Within r2SCAN-D4/SMD//B3LYP-D4, the aqueous cleavage of the Si-N bond of Si(NH2)3-NH2 (a cluster model of silicon nitride) by OH⁻ with N(CH3)4⁺ (3 further explicit waters, etchant at 1 mol/L, its parts already together, associative path) (remark: this method missed its lab check; the change with temperature is unreliable; ωB97M-V's Si-N barriers are far below those from measured etch rates) is found to have a per-bond log10 TST rate (rate in s⁻¹) for 1 M preassociated etchant at T = 80 °C of 1.9.

Within ωB97X-D3(BJ), gaseous CH2FCHF⁻ (singlet, in loosely held pieces, anion of: 1,2-difluoroethyl radical) is found to have a minimum C-F distance of 1.385 Å, a carbon–carbon distance of 1.314 Å and a minimum C-H distance of 1.084 Å.

An O atom (neighbours Ga at 1.77 Å (which has 4 O), Ga at 1.78 Å (3 O); 3.28 Å from the defect) at an O vacancy (charge +1; the missing O was bonded to 4 Ga; nearest metals Ga at 1.7 Å, Ga at 2.1 Å, Ga at 2.2 Å, Ga at 2.3 Å and Ga at 3.3 Å) in amorphous Ga2O3 was studied in LAK on r2SCAN geometries (remark: not checked against measurements; a learned potential made the glass; this form is never the stable one in HSE06), where its ¹⁷O isotropic hyperfine coupling constant equals -29.0 MHz, its principal ¹⁷O HFCC (smallest in magnitude) equals -18.8 MHz, its intermediate-magnitude ¹⁷O A-tensor principal component equals -19.6 MHz and its ¹⁷O hyperfine coupling Azz (largest-magnitude principal value) equals -48.4 MHz.

Within DFT (r2SCAN), hexagonal wurtzite AlN with a cation-site Mg fraction of 2.08% and an anion-site O fraction of 2.08% (fully relaxed Al47MgN47O supercell, one special quasi-random structure) (remark: the same calculation in r2SCAN+rVV10 missed its lab check) is found to have a high-frequency dielectric constant perpendicular to the c axis of 4.15 and an optical dielectric constant along the c-axis of 4.34.

Within r2SCAN on r2SCAN+rVV10 geometries, a surface Hf atom (bonded to 6 O, and to C of the adsorbate; 3.3 Å below the adsorbate-free surface's top heavy atom) beside intact adsorbed CO on amorphous HfO2 with 6.7 OH groups/nm² (adsorbate coverage of 0.84 per nm²) (remark: one small patch, and a learned potential made the glass) is found to have a ground-state Bader charge of Hf of 2.61 e and a final-state Bader charge of Hf, including the core-hole charge of 2.75 e.

Within rev-vdW-DF2, HI on Mo(321) is found to have a change in zero-point energy upon adsorption of 0.02 eV, a q_ads (Bader) of -0.10 e, a work function change upon adsorption at one adsorbate per 1.11 nm² of -0.35 eV and a highest harmonic vibrational frequency of the adsorbate of 1612 cm^-1.

Within r2SCAN+rVV10 on rescaled r2SCAN geometries, the P interstitial in CuAl2 (copper dialuminide) (space group I4/mcm, #140) (preferred site, P from PH3 with H2 evolution) (remark: not checked against measurements) is found to have an E_sol (no ZPE) of 0.96 eV and an energy of solution corrected for zero-point vibrations using r2SCAN frequencies of 0.78 eV.

Within PBE0-D3(BJ)//ωB97X-D3(BJ), the gas-phase dissociative ionization e⁻ + GaHMe2 → GaHMe + CH3⁺ + 2 e⁻ (remark: not checked against measurements) is found to have a 0 K thermochemical threshold energy of 13.12 eV.

Ga-substituted Al0.67Sc0.33N in the layered hexagonal phase, kept flat, with Ga at 33.3% cation-site occupancy (fully relaxed Sc16Al16Ga16N48 supercell, one special quasi-random structure) was studied in DFT (r2SCAN), where its cell length a equals 3.445 Å and its c-axis length equals 4.421 Å.

Within hybrid DFT (HSE06), P on Mo's site in free-standing monolayer 2H-MoTe2 (remark: the defect holds the carrier little better than the perfect sheet does; such values missed their lab check) is found to have a (-2/-1) thermodynamic transition level above the valence band edge of 1.86 eV, a (-2/-1) thermodynamic transition level below the conduction band edge of -0.29 eV and an absolute (-1/-2) transition level (vacuum level = 0) of -3.35 eV.

Within r2SCAN + dilute-defect thermodynamics, Al3 Ru2 (space group I4/mmm, #139) (Al-rich by 0.2 at.%) (remark: this method missed its lab check on diffusion in compounds; uses lower magnetic states in which it wasn't relaxed) is found to have an in-plane (⟂ c) effective diffusion activation energy at 300 °C, Al vacancy mechanism, including formation and migration terms of 3.99 eV, an in-plane (⟂ c) effective diffusion activation energy at 300 °C, Ru vacancy mechanism, including formation and migration terms of 3.60 eV, a Q_eff ⊥ c (300 °C, Al antisite-vacancy pair, formation + migration) of 3.18 eV, a Q_eff ⊥ c (300 °C, Ru antisite-vacancy pair, formation + migration) of 7.52 eV, an effective activation energy for divacancy-mediated diffusion in the basal plane at 300 °C (formation + migration) of 5.07 eV and an Ea,eff(Al_i, basal, 300 °C), formation + migration of 4.56 eV.

Within transition-state theory on rev-vdW-DF2//r2SCAN+rVV10, the etch step (*Si)3SiH + H2O(g) + H2O(g) → (*Si)2SiH(OH) + *SiH + H2O(g) (H2O breaking the Si-Si back bond, with a second H2O as the proton's relay) on Si(111) with one H bonded to every outermost Si atom (simulation cell with a 1.15 nm² cross-section parallel to the surface) (remark: r2SCAN+rVV10 missed its lab check on barriers) is found to have a log10 k_ads→TS (s⁻¹) at 25 °C, adsorbed state as reactant of -24.5, a log10 k_ads→TS (s⁻¹) at 250 °C, adsorbed state as reactant of -10.0 and a log10 k_ads→TS (s⁻¹) at 600 °C, adsorbed state as reactant of -2.3.

Ru adatom on a free-standing GaSe monolayer containing a single top-layer Se vacancy was studied in HSE06+rVV10 on r2SCAN+rVV10 geometries (remark: not checked against measurements; the highest hop lies on one face, not in the crossing; assumes that the spin changes freely; leaving the opening costs more), where its penetration barrier through the sheet from the most stable site equals 5.22 eV.

the neon–tungsten neutral-atom pair in isolation (lowest state identified, spin-unrestricted SCF) was studied in scalar-relativistic r2SCAN, where its ⟨S²⟩ at 1.2 Å equals 0.00, its ⟨S²⟩ at 1.3 Å equals 6.05, its ⟨S²⟩ at 1.4 Å equals 6.05, its ⟨S²⟩ at 1.5 Å equals 6.04, its ⟨S²⟩ at 1.6 Å equals 6.04 and its ⟨S²⟩ at 1.8 Å equals 6.06.

Ge(100) slab with Br surface coverage of 7.8 atoms per square nanometre, built from the bare p(2×2) surface with buckled dimers (simulation cell with a 1.28 nm² cross-section parallel to the surface) was studied in rev-vdW-DF2//r2SCAN+rVV10 (remark: a rebuilt layer, which a real surface needn't reach; r2SCAN+rVV10 missed its lab check on level shifts), where its vacuum-level shift ΔE_vac from the unmodified surface, with the slab-interior potential as reference equals 1.13 eV.

Within harmonic transition-state theory on RPBE//rev-vdW-DF2, the reaction CH3CH2CH2CH2* → CH3CH2CH2CH* + H* on Si-terminated CoSi2(111) is found to have a log10 kf(200 °C) in s⁻¹ of 5.0, a log10 kf(300 °C) in s⁻¹ of 6.3, a log10 kf(400 °C) in s⁻¹ of 7.2 and a lg(k_rev/s⁻¹) at 300 °C, site-normalised, unit coverages of 9.8.

Within DFT (r2SCAN), the Σ9 (114)[1-10] symmetric tilt grain boundary in rock-salt MgO (remark: from thin grains and few k-points, so it can be tenths of an eV off) is found to have a highest occupied level minus bulk valence band maximum of 0.60 eV and a lowest unoccupied state energy referenced to the bulk conduction-band minimum of -1.75 eV.

Within rev-vdW-DF2, a pseudomorphically strained Al thin film on an adsorbate-free Ti-terminated TiN(111) substrate (remark: the same calculation in r2SCAN+rVV10 missed its lab check on wetting; the slab's magnetism may be an artefact) is found to have an energy change per atom on transferring metal from its unstrained bulk to monolayer 1 (negative when it wets) of -0.94 eV, a per-atom energy of added monolayer 2 with the unstrained bulk metal as zero of -0.08 eV, a per-atom energy of added monolayer 3 with the unstrained bulk metal as zero of 0.00 eV, a first-monolayer wetting energy per unit area relative to the bulk metal (negative = wetting) of -1.96 J m-2 and an adsorption energy per atom of the first monolayer, free-atom reference (positive = exothermic) of 4.29 eV.

The reaction EtSH → SEt* + H* (dissociative adsorption) on pristine Ru(0001) surface (cell cross-section 1.01 nm² parallel to the surface) was studied in r2SCAN+rVV10 (remark: this method missed its lab check on barriers; no saddle was found; the barrier from the intact adsorbed state is unknown), where its energy barrier measured from the start of the path equals 0.00 eV.

Ir at a substitutional site in alpha-titanium (space group P63/mmc, #194) was studied in RPBE (remark: the same calculation in PBEsol missed its lab check), where its relaxation volume equals -4.7 Å^3, its slope of the defect formation energy versus biaxial strain in the (001) plane (tensile positive) equals 24 meV/%, its lowest slope of formation energy vs. tensile strain among defect orientations, uniaxial stress along [100] equals -43 meV/% and its dE_f/dε for uniaxial stress ∥ [100] (ε > 0 in tension, max. over orientations) equals 33 meV/%.

Within rev-vdW-DF2, the reaction Ta(N(CH3)2)2(NH)* → Ta(HN(CH3)2)(N(CH3)2)N* on N-terminated ε-TaN(10-11) (remark: this method missed its lab check) is found to have an Ea from the adsorbed reactant of 1.54 eV.

HfCp(NMe2)3 adsorbed on hydroxylated monoclinic ZrO2(-111), with 4.5 bridging OH per nm² (coverage 0.75 per nm², reacted: HfC11H24N3 (with H from the surface, on O)) was studied in rev-vdW-DF2//r2SCAN+rVV10 (remark: not checked against measurements; other products may be lower), where its reactive adsorption energy from the gas (negative if exothermic) equals -1.70 eV.

Within RPBE//rev-vdW-DF2, dissociation of adsorbed Ni(NO) into Ni* and NO* on Ni(111) (remark: a ligand is bound by another atom than usual) is found to have an Ea from the adsorbed reactant of 0.09 eV.

An O atom (bonded to 2 Ga and 1 Zn; 3.52 Å from the defect) at interstitial H (charge +1; as a hydroxyl; nearest metals Ga at 2.5 Å, Ga at 2.5 Å, Ga at 2.7 Å, Ga at 2.7 Å and Ga at 2.8 Å) in a-InGaZnO (In:Ga:Zn = 1:4:1) was studied in DFT (r2SCAN) (remark: not checked against measurements; a learned potential made the glass; without the cell's charged background, about 0.2 eV higher per unit of positive charge; with the core hole its sign may differ), where its initial-state chemical shift of the O 1s binding energy from its mean in the defect-free film equals 0.09 eV and its initial-state O 1s core-level binding energy shift relative to the same atom in the defect-free structure equals 0.07 eV.

Within transition-state theory on optB88-vdW//r2SCAN+rVV10, the reaction [C4H9S]* + Hf(MeCp)2Me(OMe) → Me* + [C4H9S]Hf(MeCp)2(OMe)* (Hf(MeCp)2Me(OMe) = methoxo(methyl)bis(methylcyclopentadienyl)hafnium) at a full inhibitor layer of butanethiol (bound by BuSH → C4H9S* + ½ H2; 6.1 per nm²) on pristine Cu(111) (1.48 nm² supercell, gas pressure 10 Pa) (remark: not checked against measurements; a higher saddle may lie on the way; a product has no bond to the surface, and might desorb; a surface atom is drawn up, over an unknown barrier; an inhibitor lifts off the surface, over an unknown barrier; from a constrained structure, not a true saddle; includes a rearrangement of the surface; the product can fall back, so it assumes a further step that takes 1 s; the top may be a constrained point on the way into the layer; with estimated vibrations) is found to have a log10 of net reaction events per site per second at 150 °C, disregarding competing reactions of -21.8, a log10 of net reaction events per site per second at 250 °C, disregarding competing reactions of -20.6 and a log10 of net reaction events per site per second at 350 °C, disregarding competing reactions of -19.7.

Within DFT (PBEsol), one copper atom adsorbed on the bare (0001) face of β-phase Si3N4 (remark: the same calculation in r2SCAN+rVV10 missed its lab check on metal adatoms; the surface is metastable, as it has a lower form) is found to have an adsorption energy relative to the free atom (negative = bound) of -3.603 eV.

Within RPBE//r2SCAN+rVV10, the reaction F(g) → F(surface) on RuAl(110) surface carrying 12.0 adsorbed fluorine atoms per nm², with no adsorbates beforehand (simulation cell with a 1.00 nm² cross-section parallel to the surface) (remark: r2SCAN+rVV10 missed its lab check; a rebuilt layer, which a real surface needn't reach; r2SCAN+rVV10's magnetism here may be an artefact) is found to have a mean ΔE_rxn from zero up to this coverage of -4.74 eV.

the [Ru(C2H6O7P2)(H2O)4]⁺ cation in water (octahedral, doublet, ligand bound by 2 phosphoryl O, protonated at alcohol O and phosphoryl O ×2; ligand, in any protonation state: 1-hydroxyethane-1,1-diphosphonate) was studied in ωB97M-V/SMD//B3LYP-D4 with no outer waters, where its HOMO energy level (E_HOMO) equals -9.784 eV, its LUMO energy level (E_LUMO, potentially a diffuse state) equals -1.201 eV, its solvation free energy (continuum model) equals -422.3 kJ/mol and its electric dipole moment μ (centre-of-mass origin) equals 20.07 D.

the gas-phase reaction Si(CH3)3(N(CH3)2) → Si(CH3)(N(CH3)2) + C2H6 was studied in PBE0-D3(BJ) (remark: not checked against measurements), where its molar enthalpy of reaction at 298 K equals 206.2 kJ/mol and its entropy change on reaction at a temperature of 298 K and a pressure of 1 bar equals 142 J/(mol K).

the gas-phase dissociation CH3F⁺ → CH3⁺ + F was studied in ωB97M-V//ωB97X-D3(BJ) (remark: not checked against measurements), where its energy of dissociation at 0 K equals 2.18 eV.

Within optB88-vdW//rev-vdW-DF2, SiN on Rh(111) (remark: the same calculation in rev-vdW-DF2 missed its lab check) is found to have a formation energy E_f with respect to gaseous NH3, SiH4 and H2 of -0.53 eV.

Within RPBE//rev-vdW-DF2, SiHF(a) → SiF(a) + H(a) on NiSi(111)-Ni/Si (remark: the surface itself rearranges) is found to have an Ea from the adsorbed reactant of 0.43 eV.